Simulation summary

We ran HSE on a (11-20) film of YbZnSn (about 9 Å thick, with In for the outermost Sn) and found that its calculated band gap is 0.00 eV.
When SrCd2PbTe4 [P2/m] is calculated with SevenNet-l3i5 (machine-learned potential), the volume is 32.5 Å³/atom.
We ran MACE-MPA-0 (machine-learned potential) on NiSeS [P213] and found that its volume is 16.1 Å³/atom.
We ran HISS on Al substituting for Si in SrCu3Si2 [P63/mmc] (1 in 12) and found that its density of states within about 0.4 eV of the Fermi level is 0.306 states/eV per atom.
When the YB2C (100) surface [Pbam] (13.4 Å film) is calculated with HSE (remark: doubtful: it includes the strain energy of another functional's geometry), the surface energy is 2.55 J/m2.
We ran r²SCAN on Sn3TeSe3 [P21/m] and found that its density of states within about 0.4 eV of the Fermi level is 0.343 states/eV per atom.
When a freestanding sheet of SbSeCl [R-3m] (5 layers) is calculated with rVV10, the hole mass (harmonic mean over directions) is 0.963 m_e.
When the (100) surface of Mg3Y2Co2 [Cmmm] (9.3 Å film) is calculated with HSE, the density of states within about 0.2 eV of the Fermi level is 0.472 states/eV per atom.
We ran HSE12s on the YIr2O6 (11-20) surface [P-31m] (5.2 Å film) (remark: not the ground state; doubtful: this k-mesh is coarse for a metal) and found that its ionization potential is 6.24 eV.
When Hf3VTe8 [R-3m] is calculated with GAM (remark: doubtful), the magnetic moment is 0.00 μB/atom.
We ran r²SCAN on the (11-20) surface of YCuS2 [P3m1] (7.7 Å film) and found that its electron affinity is 2.69 eV.
We ran r²SCAN on Rh3NiGa2 [P-3m1] and found that its formation energy is -0.54 eV/atom.
We ran r²SCAN on Ca4Au6In2AlGa7 [I-42m] and found that its volume is 20.7 Å³/atom.
We ran optB86b-vdW on the (010) surface of Ca2MgWN4 [Pmn21] (12.8 Å film) and found that its calculated smallest direct gap is 1.356 eV.
We ran r²SCAN on a neutral Si vacancy in Sr2MnSi2O7 [P-421m] (48-atom cell) and found that its mean outward shift of the defect site's first shell of neighbours is 0.611 Å and its largest shift of a host atom is 0.792 Å.
When the Hf3Se (110) surface [I-4] (15.3 Å film) is calculated with MACE-MPA-0 (machine-learned potential), the surface energy is 1.22 J/m2.